{"formula": "reaction Rh(acac)(CO)2* + O* → Rh(CH3C(O)CHC(CH2)O)(CO)2* + OH* on Rh(111) precovered with 7.6 O per nm²", "case": "1.57 nm² cell, acac: acetylacetonate", "xc": "optB88-vdW//rev-vdW-DF2", "remark": "the same calculation in rev-vdW-DF2 missed its lab check on clean surfaces' barriers; the layer rearranges into a higher form than its reference, and a lower one may exist; the search may have missed a lower arrangement of the layer", "ETS − EIS, with the reactants adsorbed separately as the initial state [eV]": 1.00}
{"formula": "5-layer stack of BN in Ab Bc Ab Bc Ab stacking", "case": "registry given bottom first, anions in caps", "xc": "LDA", "remark": "not checked against measurements", "distance between neighboring atomic planes at the interface of layers 1 and 2 from the bottom [Å]": 3.226, "distance between neighboring atomic planes at the interface of layers 2 and 3 from the bottom [Å]": 3.228, "distance between neighboring atomic planes at the interface of layers 3 and 4 from the bottom [Å]": 3.228, "distance between neighboring atomic planes at the interface of layers 4 and 5 from the bottom [Å]": 3.226}
{"formula": "α-cristobalite SiO2(101) with 4.9 single silanols per nm²", "case": "band of the Si-O stretch of OH bonded to Hf and Si (mixed with the motion of the slab's own bonds; one mode per cell) at the reacting site after the step O-HfCl3* + N2H4 → O-HfCl2(NHNH2)* + HCl (earlier: HfCl4 binds at O-H and loses Cl as HCl), 1.6 nm² cell", "xc": "PBEsol", "remark": "not checked against measurements; the product may have lower forms; rough, from few k-points", "integrated IR absorption intensity per cell, summed over both in-plane polarisations [km/mol]": 170}
{"formula": "w-AlN:B with B at 20.8% of cation sites", "case": "zero stress, one Al38B10N48 SQS supercell, coherent switching path through the planar layered-hexagonal structure", "xc": "r2SCAN+rVV10", "remark": "this method missed its lab check; real films switch at far lower fields", "theoretical intrinsic coercivity from the steepest slope of the polarization-reversal path, forward [MV/cm]": 34.0, "intrinsic switching field from the maximum slope of the energy path, backward [MV/cm]": 33.3}
{"formula": "titanium silicide Ti5Si3", "sg": "P6_3/mcm, #193", "case": "C in an interstitial position", "xc": "RPBE", "remark": "not checked against measurements", "defect formation energy relative to the lowest-energy C site at the Ti-rich limit where a native defect becomes spontaneous [eV]": 0.00, "defect formation energy relative to the lowest-energy C site at the Si-rich limit where a native defect becomes spontaneous [eV]": 0.00, "ΔEf relative to the most stable C site (midpoint chemical potentials) [eV]": 0.00}
{"formula": "wurtzite AlN with Mg on 33.3% of the cation sites and V on 16.7% of the cation sites", "case": "stress-free, one quasi-random Al24Mg16V8N48 cell, single domain", "xc": "LDA", "remark": "the same calculation in r2SCAN+rVV10 missed its lab check; the gap is narrow, which makes responses unsure", "piezoelectric strain coefficient d31 [pm/V]": -10.5, "piezoelectric strain coefficient d15 [pm/V]": -2.3}
{"formula": "gas-phase reaction AsCl2(NHtBu) → AsCl2 + NHtBu", "xc": "a collision-limit estimate on PBE0-D3(BJ)", "remark": "not checked against measurements", "upper-limit estimate of log10(k∞ / s⁻¹) at T = 200 °C": -9.5, "upper-limit estimate of log10(k∞ / s⁻¹) at T = 300 °C": -4.4, "upper-limit estimate of log10(k∞ / s⁻¹) at T = 400 °C": -0.8}
{"formula": "2H-MoTe2", "sg": "P6_3/mmc, #194", "case": "Zr at the Mo position, chemical potentials referenced to the elemental phases", "xc": "r2SCAN+rVV10 with HSE06 band edges", "remark": "not checked against measurements", "E_form (EF at midgap) [eV]": -1.32, "lowest-formation-energy charge state at midgap [e]": -1}
{"formula": "amorphous In-Ga-Zn oxide (In:Ga:Zn = 5:1:6)", "case": "O atom (bonded to 3 In and 1 Zn; 3.18 Å from the defect) at interstitial H (charge -1; as a hydroxyl; nearest metals Zn at 2.3 Å, Zn at 2.4 Å, Zn at 2.8 Å, Zn at 2.8 Å and In at 2.8 Å)", "xc": "r2SCAN", "remark": "not checked against measurements; a learned potential made the glass; it may ionize in a larger cell; metals trap two of the electrons, and in HSE06 such forms are almost never as stable as charge +1; includes a lasting rearrangement of the glass; without the cell's charged background, about 0.2 eV higher per unit of positive charge; with the core hole its sign may differ", "O 1s binding energy shift without final-state effects, relative to the O average in the defect-free film [eV]": 0.33, "change in the atom's initial-state O 1s binding energy on introducing the defect [eV]": -0.05}
{"formula": "anatase TiO2", "sg": "I4_1/amd, #141", "case": "Ru in an interstitial position", "xc": "DD-RSH-CAM", "remark": "the guest may have taken a host atom's site", "dNN(Ru–O) at q = +5 [Å]": 1.84, "dNN(Ru–O) at q = +4 [Å]": 1.91}
{"formula": "gaseous AlBr3(CO)", "case": "name: tribromo(carbonyl)aluminium", "xc": "binary-encounter-Bethe (BEB) theory on Hartree-Fock orbitals with an ωB97M-V threshold", "remark": "not checked against measurements", "σ_ion (total, electron impact, 100 eV) [Å²]": 15.4, "σ_ion (total, electron impact, 200 eV) [Å²]": 11.8, "σ_ion (total, electron impact, 500 eV) [Å²]": 6.70, "σ_ion (total, electron impact, 1000 eV) [Å²]": 4.01}
{"formula": "freestanding (100)-oriented ZrO2 thin film 3 cation layers thick, cut from the ferroelectric orthorhombic Pca2_1 phase", "case": "bare slab, polar direction along c", "xc": "HSE06 on r2SCAN+rVV10 geometries", "remark": "not checked against measurements", "bulk energy difference ΔE, parent phase minus monoclinic (P21/c) phase [meV per cation]": 62.7}
{"formula": "pair of neutral P and Hf atoms in vacuum", "case": "lowest electronic state found, head-on collision, vs. center-of-mass energy", "xc": "scalar-relativistic Hartree-Fock", "remark": "not checked against measurements", "internuclear separation at closest approach for E = 1000 eV [Å]": 0.568, "internuclear separation at closest approach for E = 3000 eV [Å]": 0.3986}
{"formula": "SiIOH adsorbed on Si-terminated tetragonal WSi2(112)", "xc": "rev-vdW-DF2", "minimum Si-Si bond length between adsorbate and surface [Å]": 2.29, "shortest Si-W distance (adsorbate Si, surface W) [Å]": 2.52, "d(O–H) in the adsorbate [Å]": 0.97, "d(O–Si) in the adsorbate [Å]": 1.66, "d(Si–I) in the adsorbate [Å]": 2.52}
{"formula": "AlH3Cl* dissociation to AlH2Cl* + H* at the (110) surface of molybdenum", "xc": "RPBE//rev-vdW-DF2", "remark": "a bond is so stretched that an adsorbate may be little more than its pieces; the program warned about an electronic state; the barrier may be too low, as DFT didn't follow the whole path", "Ea from the adsorbed reactant [eV]": 0.45}
{"formula": "HfF4 bulk phase", "sg": "C2/c", "case": "etch reaction HfF4(s) + 3 HCl(g) → HfFCl3(g) + 3 HF(g)", "xc": "HSE06-D3(BJ)//r2SCAN+rVV10", "remark": "only r2SCAN+rVV10 has a lab check's verdict", "overall reaction energy, normalized per atom removed [eV]": 2.75}
{"formula": "Se_W substitutional impurity in unsupported Janus monolayer WSSe with 2H structure", "xc": "r2SCAN+rVV10", "q at EF = E_VBM + Eg/2 [e]": 0.00}
{"formula": "the reaction N(CH3)2* → CH3NCH2* + H* on Si-terminated NbSi2(10-12)", "xc": "harmonic transition-state theory on optB88-vdW//rev-vdW-DF2", "remark": "the same calculation in rev-vdW-DF2 missed its lab check on barriers", "log10 of the rate constant of the forward reaction in s⁻¹ at 200 °C": -1.0, "log10 of the rate constant of the forward reaction in s⁻¹ at 300 °C": 1.4, "log10 of the rate constant of the forward reaction in s⁻¹ at 400 °C": 3.1, "log10(k_rev/s⁻¹) at 300 °C, per site at unit coverages": 3.1}
{"formula": "B-Nb2O5", "sg": "C2/c", "case": "Sn on Nb's site", "xc": "HSE06", "dNN(Sn–O) at q = +1 [Å]": 1.94, "magnitude of the Sn displacement from its lattice site for defect charge +1 [Å]": 0.21, "dNN(Sn–O) at q = 0 [Å]": 2.00, "magnitude of the Sn displacement from its lattice site for defect charge 0 [Å]": 0.20, "dNN(Sn–O) at q = -1 [Å]": 1.98, "magnitude of the Sn displacement from its lattice site for defect charge -1 [Å]": 0.12}
{"formula": "baddeleyite-type HfO2", "case": "Sn-H pair (Sn(Hf)–H(i)), 0 charge state, S = 1/2, symmetry close to C1", "xc": "HSE06", "remark": "this charge is never the stable one", "total net spin on hydrogen atoms [electrons]": 0.00, "total net spin on hafnium atoms [electrons]": 0.07, "total net spin on oxygen atoms [electrons]": 0.51, "total net spin on tin atoms [electrons]": 0.42}
{"formula": "an isolated pair of neutral Na and Nb atoms", "case": "lowest electronic state found, relative to the separate atoms", "xc": "scalar-relativistic CCSD(T)", "remark": "not checked against measurements", "pair potential V(r) at r = 0.6 Å [eV]": 511.1, "pair potential V(r) at r = 0.7 Å [eV]": 295.8, "pair potential V(r) at r = 0.8 Å [eV]": 183.2, "pair potential V(r) at r = 0.9 Å [eV]": 120.5, "pair potential V(r) at r = 1 Å [eV]": 82.24, "pair potential V(r) at r = 1.1 Å [eV]": 56.91}
{"formula": "SiF adlayer on the Ni-terminated δ-Ni2Si(100) surface (lattice parameters b < a < c)", "case": "slab cell with a surface area of 1.05 nm²", "xc": "rev-vdW-DF2", "work function of the adsorbate-covered surface at 7.6 per nm² [eV]": 5.93, "Δq_Bader per adsorbate (mean, negative for electron gain) at 7.6 nm⁻² [e]": 0.35, "work function of the adsorbate-covered surface at 9.6 per nm² [eV]": 6.40, "Δq_Bader per adsorbate (mean, negative for electron gain) at 9.6 nm⁻² [e]": 0.31, "work function of the adsorbate-covered surface at 11.5 per nm² [eV]": 6.50, "Δq_Bader per adsorbate (mean, negative for electron gain) at 11.5 nm⁻² [e]": 0.29}
{"formula": "cubic Y2O3", "sg": "Ia-3", "case": "interstitial O, in its lowest form at each charge", "xc": "HSE06", "remark": "not checked against measurements", "lowest principal value of the force dipole tensor at defect charge q = 0 (positive when it dilates the crystal) [eV]": 2.1, "intermediate principal elastic dipole component, charge 0 (sign convention: positive = expansive) [eV]": 7.9, "P1 in the 0 charge state (elastic dipole principal values ordered P1 ≥ P2 ≥ P3, positive for dilatation of the crystal) [eV]": 11.7}
{"formula": "aqueous complexation of the [Cu(H2O)4]⁺ cation by the C7H5N2⁻ anion to produce [Cu(C7H6N2)(OH)] + 3 H2O", "case": "ligand, in any protonation state: benzimidazole", "xc": "ωB97M-V/SMD//B3LYP-D4 with 12 explicit outer waters plus a DLPNO-CCSD(T) correction found without them", "remark": "the same calculation in ωB97M-V/SMD missed its lab check; the method's mean absolute error on like measurements is 2.3 log units", "base-10 logarithm of the binding constant K at 25 °C": 13.0}
{"formula": "aqueous conversion of [B(C2O4)(OH)(H2O)] (tetrahedral, singlet, ligand bound by 2 carboxyl O) to [B(C2HO4)(OH)2] (trigonal planar, singlet, ligand bound by 1 carboxyl O, protonated at carboxyl O)", "case": "balanced by liquid water; ligand, in any protonation state: oxalate", "xc": "ωB97M-V/SMD//B3LYP-D4 with 12 explicit outer waters and a learned potential's vibrations", "remark": "not checked against measurements; unsure by about 10 kJ/mol; a species often fell apart among outer waters", "standard Gibbs free energy change at 25 °C [kJ mol⁻¹]": 66.0}
{"formula": "gaseous Ru(NH2)⁻", "case": "triplet, anion of: amidoruthenium", "xc": "ωB97X-D3(BJ)", "remark": "a ground state's spin is unsure", "q_Hirshfeld(Ru) [e]": -0.62, "q_Hirshfeld(NH2 ligand) [e]": -0.38, "Ru Hirshfeld spin population": 1.91, "Hirshfeld-integrated spin density on the amide (NH2) ligand": 0.09}
{"formula": "pair of neutral Cr and La atoms in vacuum", "case": "state: lowest found, energy reference: free atoms", "xc": "scalar-relativistic r2SCAN", "remark": "not checked against measurements; r2SCAN's free La atom has a configuration that isn't the lowest in CCSD(T)", "pair potential V(r) at r = 1 Å [eV]": 142.9, "pair potential V(r) at r = 1.1 Å [eV]": 88.53, "pair potential V(r) at r = 1.2 Å [eV]": 55.53, "pair potential V(r) at r = 1.3 Å [eV]": 33.99, "pair potential V(r) at r = 1.4 Å [eV]": 20.38, "pair potential V(r) at r = 1.5 Å [eV]": 11.75}
{"formula": "the gas-phase dissociative ionization e⁻ + ReCl3 → ReCl2⁺ + Cl + 2 e⁻", "xc": "ωB97M-V//ωB97X-D3(BJ)", "remark": "not checked against measurements", "thermodynamic threshold energy at 0 K [eV]": 12.20}
{"formula": "gas-phase reaction SbMe2(NEt2) → SbMe2 + NEt2", "xc": "r2SCAN-D4//PBE0-D3(BJ)", "remark": "not checked against measurements", "bond dissociation enthalpy (BDE) at 298 K [kJ mol⁻¹]": 189.8}
{"formula": "OH-terminated amorphous Al2O3 (7.2 OH nm⁻²)", "case": "Cl atom (bonded to 3 F) of intact adsorbed ClF3, adsorption density 0.90 nm⁻²", "xc": "HSE06 ΔSCF on r2SCAN+rVV10 geometries", "remark": "its lab check passed, but had no case like this; one small patch, and a learned potential made the glass; the surface is metastable, as it has a lower form; at best metastable, as a reacted form is lower; less sure, as electrons probably drifted into a level that the hole pulls down; functionals disagree widely", "Cl 2p3/2 XPS binding energy referred to the vacuum level of the surface before adsorption and calibrated to a single measured peak [eV]": 210.15}
{"formula": "an isolated pair of neutral Cu and La atoms", "case": "lowest electronic state found", "xc": "scalar-relativistic r2SCAN", "E_HOMO at R = 0.7 Å [eV]": -3.19, "E_HOMO at R = 0.8 Å [eV]": -2.99, "E_HOMO at R = 0.9 Å [eV]": -3.17, "E_HOMO at R = 1 Å [eV]": -3.33, "E_HOMO at R = 1.1 Å [eV]": -3.47, "E_HOMO at R = 1.2 Å [eV]": -3.55}
{"formula": "gas-phase reaction MgCp(OtBu) → MgCp + OtBu", "xc": "a collision-limit estimate on ωB97M(2)//PBE0-D3(BJ)", "remark": "not checked against measurements", "upper-limit estimate of log10(k∞ / s⁻¹) at T = 200 °C": -24.4, "upper-limit estimate of log10(k∞ / s⁻¹) at T = 300 °C": -16.8, "upper-limit estimate of log10(k∞ / s⁻¹) at T = 400 °C": -11.4}